Simulation summary

When Al8Cu3Pt in C222 (-3% biaxial strain in the (100) plane) is calculated with EAM (force field), the strain-induced change in total energy is 8.582 meV/atom and the average in-plane stress (tensile positive) is -2.769 GPa. We ran PW91 on Al3InO6 in Cm (-1% biaxial strain in the (001) plane) (remark: doubtful: it includes the strain energy of another functional's geometry) and found that its strain-induced change in total energy is 2.105 meV/atom. We ran PET-OMAD-S (machine-learned potential) on beta-Ga2O3 (+3% uniaxial strain along [010]) and found that its strain-induced change in total energy is 7.132 meV/atom and its longitudinal stress in uniaxial tension (+) or compression (−) is 7.048 GPa. When CaHf2O6Sr in I-42m (-2.4% biaxial strain in the (001) plane) is calculated with LDA, the strain-induced change in total energy is 16.04 meV/atom and the average in-plane stress (tensile positive) is -8.762 GPa. We ran GFN1-xTB (tight binding) on cooperite (PtS) (+0.75% biaxial strain in the (001) plane) (remark: doubtful: it relaxed to a cell whose proportions differ from the given one's by over 8%) and found that its strain-induced change in total energy is 0.500 meV/atom and its average in-plane stress (tensile positive) is 0.597 GPa. When InGaSe2 in P3m1 (+1.5% uniaxial strain along [11-20]) is calculated with PET-MAD-S 1.6+D3(BJ) (machine-learned potential), the strain-induced change in total energy is 1.200 meV/atom and the longitudinal stress in uniaxial tension (+) or compression (−) is 0.991 GPa. When MnFe2PdB2 in Cmm2 (+2% biaxial strain in the (100) plane) is calculated with PET-OMat-S (machine-learned potential), the strain-induced change in total energy is 7.579 meV/atom and the average in-plane stress (tensile positive) is 6.061 GPa. When SiO2 in Pna21 (+1.6% uniaxial strain along [001], other dimensions held) is calculated with MACE-MPA-0 (machine-learned potential), the strain-induced change in total energy is 0.803 meV/atom and the longitudinal stress in uniaxial tension (+) or compression (−) is 1.019 GPa. When HfTiO4 in Pnc2 (-1.2% biaxial strain in the (001) plane) is calculated with RPBE, the strain-induced change in total energy is 3.714 meV/atom and the average in-plane stress (tensile positive) is -3.912 GPa. We ran GFN1-xTB (tight binding) on GeSi2Sn in P3m1 (-1.5% uniaxial strain along [1-100]) and found that its strain-induced change in total energy is 1.579 meV/atom and its longitudinal stress in uniaxial tension (+) or compression (−) is -1.329 GPa. We ran rev-vdW-DF2 on a two-dimensional structure of SSeSn2 (+2.4% uniaxial strain along a shortest lattice vector) and found that its strain-induced change in total energy is 2.607 meV/atom and its uniaxial membrane stress (negative in compression) is 0.807 N/m. When O3W in Cmcm (+2.4% biaxial strain in the (010) plane, other dimensions held) is calculated with PET-OMAD-S (machine-learned potential), the strain-induced change in total energy is 20.10 meV/atom and the average in-plane stress (tensile positive) is 9.128 GPa. We ran LDA on Se2Zr in P-3m1 (-2% uniaxial strain along [1-100]) and found that its strain-induced change in total energy is 3.379 meV/atom and its longitudinal stress in uniaxial tension (+) or compression (−) is -2.215 GPa. We ran PET-OMAD-S (machine-learned potential) on SiMo4Ge7 in Pm (+4.5% biaxial strain in the (001) plane) and found that its strain-induced change in total energy is 61.49 meV/atom and its average in-plane stress (tensile positive) is 13.31 GPa. We ran PBEsol on cubic Br3CsPb (+3% biaxial strain in the (111) plane, other dimensions held) and found that its strain-induced change in total energy is 9.173 meV/atom and its average in-plane stress (tensile positive) is 1.186 GPa. When Ti2CN in P4/mmm (+1.5% biaxial strain in the (100) plane, other dimensions held) is calculated with PET-OMat-S (machine-learned potential), the strain-induced change in total energy is 8.148 meV/atom and the average in-plane stress (tensile positive) is 8.627 GPa.